First-principles data

PtSi4TiZr2 in Pm, niobium atom occupying a zirconium lattice site (15-fold site), 12.5% Nb-doped
functional: GGA-PBE
cell length a: 5.264 Å
b: 3.828 Å
c-axis lattice parameter: 6.490 Å
average distance from the impurity site to the 15 nearest atoms: 3.028 Å
volume change per atom: -0.681 %